{"formula": "tetragonal Cr₂PaTiO₈", "sg": "#119", "xc": "r2SCAN+U", "mean Bader atomic volume of chromium [Å^3]": 9.5, "mean Bader atomic volume of protactinium [Å^3]": 14.6, "mean Bader atomic volume of titanium [Å^3]": 7.1, "mean Bader atomic volume of oxygen [Å^3]": 12.9}
{"formula": "Li2PaSe3", "sg": "Immm", "xc": "r2SCAN+rVV10", "mean Bader atomic volume of lithium [Å^3]": 4.0, "mean Bader atomic volume of protactinium [Å^3]": 21.0, "mean Bader atomic volume of selenium [Å^3]": 36.1}
{"formula": "hexagonal NbCoRu", "sg": "#194", "xc": "DFT (r2SCAN)", "mean Bader atomic volume of niobium [Å^3]": 12.3, "mean Bader atomic volume of cobalt [Å^3]": 12.3, "mean Bader atomic volume of ruthenium [Å^3]": 16.4}
{"formula": "Nb6SbTe", "sg": "Pm-3", "xc": "DFT (r2SCAN)", "mean Bader atomic volume of niobium [Å^3]": 16.7, "mean Bader atomic volume of antimony [Å^3]": 23.0, "mean Bader atomic volume of tellurium [Å^3]": 23.6}
{"formula": "triclinic Hg₂As₂O₇", "sg": "#2", "xc": "DFT (r2SCAN)", "mean Bader atomic volume of mercury [Å^3]": 18.9, "mean Bader atomic volume of arsenic [Å^3]": 7.9, "mean Bader atomic volume of oxygen [Å^3]": 14.8}
{"formula": "triclinic C₈H₁₆CuN₆O₇", "sg": "#2", "xc": "r2SCAN+rVV10", "mean Bader atomic volume of copper [Å^3]": 10.2, "mean Bader atomic volume of carbon [Å^3]": 8.7, "mean Bader atomic volume of oxygen [Å^3]": 17.3, "mean Bader atomic volume of nitrogen [Å^3]": 13.5, "mean Bader atomic volume of hydrogen [Å^3]": 3.4}
{"formula": "thortveitite-type Mn2P2O7", "sg": "C2/m", "xc": "r2SCAN+U", "mean Bader atomic volume of manganese [Å^3]": 10.6, "mean Bader atomic volume of phosphorus [Å^3]": 2.7, "mean Bader atomic volume of oxygen [Å^3]": 14.3}
{"formula": "orthorhombic SmRu₂B₂", "sg": "#70", "xc": "DFT (r2SCAN)", "mean Bader atomic volume of samarium [Å^3]": 17.9, "mean Bader atomic volume of ruthenium [Å^3]": 17.6, "mean Bader atomic volume of boron [Å^3]": 9.9}
{"formula": "monoclinic CsPb(BF₄)₃", "sg": "#8", "xc": "DFT (r2SCAN)", "mean Bader atomic volume of cesium [Å^3]": 39.8, "mean Bader atomic volume of lead [Å^3]": 19.8, "mean Bader atomic volume of boron [Å^3]": 1.0, "mean Bader atomic volume of fluorine [Å^3]": 15.5}
{"formula": "NaLaCl4", "sg": "C2/c", "xc": "r2SCAN+rVV10", "mean Bader atomic volume of sodium [Å^3]": 9.0, "mean Bader atomic volume of lanthanum [Å^3]": 20.1, "mean Bader atomic volume of chlorine [Å^3]": 31.3}
{"formula": "monoclinic Ca₄Mg₃Ir₂", "sg": "#12", "xc": "DFT (r2SCAN)", "mean Bader atomic volume of calcium [Å^3]": 18.8, "mean Bader atomic volume of magnesium [Å^3]": 20.2, "mean Bader atomic volume of iridium [Å^3]": 50.2}
{"formula": "monoclinic TaP₂O₇", "sg": "#4", "xc": "DFT (r2SCAN)", "mean Bader atomic volume of tantalum [Å^3]": 10.9, "mean Bader atomic volume of phosphorus [Å^3]": 2.8, "mean Bader atomic volume of oxygen [Å^3]": 16.5}